Computed values

## TaTiW$_4$ intermetallic (C2/m, no. 12), +0.8% strain applied along the [010] axis
DFT (PBEsol) results
average DOS within approximately ±0.2 eV of the Fermi level: 0.676 states/eV per atom
E$_{strained}$ − E$_{unstrained}$: 0.975 meV per atom
uniaxial stress (tension positive): 2.510 GPa

## Ga$_2$AlAs$_2$P (Imm2, no. 44)
r2SCAN meta-GGA results
direction-averaged hole mass m$_h$ (harmonic mean): 0.207 mₑ
polycrystalline shear modulus in the Voigt-Reuss-Hill approximation: 49.82 GPa
VRH-averaged elastic modulus E: 123.5 GPa
Poisson's ratio (Voigt–Reuss–Hill average): 0.239
Vickers hardness H$_V$ from an empirical formula: 7.523 GPa

## Ge$_2$Bi$_2$Te$_5$ (Cm, no. 8), ε$_{biax}$ = +1.6% in the (100) plane
MACE-MPA-0 (machine-learned potential) results
average volume per atom: 34.4 Å^3/atom

## CaSn$_2$ intermetallic (R$\bar{3}$m, no. 166)
WC results
formation energy per atom: -0.54 eV/atom

## C$_{10}$H$_{10}$Br$_2$O$_2$ (Cc, no. 9), at 2 GPa
r2SCAN0 results
theoretical E$_g$^dir: 3.462 eV

## PuNi$_5$ intermetallic (P6/mmm, no. 191), ε$_{biax}$ = +1% in the (0001) plane
r2SCAN meta-GGA results
magnetic moment: 1.07 μB/atom

## ruthenocene (C$_{10}$H$_{10}$Ru)
HSE06+D3 results
theoretical E$_g$^dir: 5.180 eV

## Ir$_3$Fe intermetallic (Cmcm, no. 63), (001) plane strained biaxially by +2%, remaining dimensions unchanged
DFT (PBEsol) results
remark: doubtful
E$_{strained}$ − E$_{unstrained}$: 22.85 meV per atom

## Re$_3$S$_5$Se (P3m1, no. 156)
r2SCAN+D3(BJ) results
average volume per atom: 18.6 Å^3/atom

## Ga4InAlAg2La2 (Pmm2)
MACE-MPA-0 (machine-learned potential) results
polycrystalline shear modulus in the Voigt-Reuss-Hill approximation: 29.80 GPa
VRH-averaged elastic modulus E: 77.91 GPa
Poisson's ratio (Voigt–Reuss–Hill average): 0.307
aggregate compressional wave velocity V$_P$: 3.936 km s⁻¹
v$_t$ (polycrystal): 2.076 km s⁻¹
Debye temperature Θ$_D$ from the average sound velocity: 246.8 K

## C$_6$Br$_4$F$_8$N$_2$O$_6$ (P$\bar{1}$, no. 2)
rVV10 results
remark: without LO-TO splitting
maximum zone-center phonon frequency (no LO-TO splitting): 1786 cm⁻¹

## SrMg3Ge8O20 (Pm)
r2SCAN meta-GGA results
remark: doubtful
direction-averaged hole mass m$_h$ (harmonic mean): 3.285 mₑ